Calculated properties

ScAlF6 [Fm-3m] by PET-MAD-S 1.6 (machine-learned potential) -> G_Hill 54.98 GPa, Young's modulus (Voigt–Reuss–Hill average) 141.3 GPa, elastic stiffness constant C11 279.2 GPa, elastic stiffness constant C12 24.44 GPa, elastic stiffness constant C44 28.81 GPa, Poisson's ratio (Voigt–Reuss–Hill average) 0.285
InAlPBi [P4̄m2] by GGA-PBEsol -> G_Hill 22.59 GPa, Young's modulus (Voigt–Reuss–Hill average) 59.33 GPa, elastic stiffness constant C11 85.26 GPa, elastic stiffness constant C12 32.62 GPa, elastic stiffness constant C13 41.43 GPa, elastic stiffness constant C33 75.38 GPa
ZnCuMg₆ [I4/mmm] by PET-OMat-S (machine-learned potential) -> G_Hill 21.38 GPa, Young's modulus (Voigt–Reuss–Hill average) 54.70 GPa, elastic stiffness constant C11 78.99 GPa, elastic stiffness constant C12 15.71 GPa, elastic stiffness constant C13 35.17 GPa, elastic stiffness constant C33 46.09 GPa
InCuBa₂ [Fm3̄m] by PET-OMAD-S (machine-learned potential) -> G_Hill 5.42 GPa, Young's modulus (Voigt–Reuss–Hill average) 15.13 GPa, elastic stiffness constant C11 26.61 GPa, elastic stiffness constant C12 23.23 GPa, elastic stiffness constant C44 11.18 GPa, Poisson's ratio (Voigt–Reuss–Hill average) 0.397